Computed values

Hf on Mg's site in MgAl2O4 spinel (space group Fd-3m) was studied in DD-RSH-CAM, where its nearest-neighbor Hf-O distance (charge state +2) equals 1.93 Å, its off-centre displacement of the Hf atom at charge +2 equals 0.00 Å, its nearest-neighbor Hf-O distance (charge state +1) equals 1.94 Å, its off-centre displacement of the Hf atom at charge +1 equals 0.22 Å, its nearest-neighbor Hf-O distance (charge state 0) equals 1.94 Å and its off-centre displacement of the Hf atom at charge 0 equals 0.30 Å.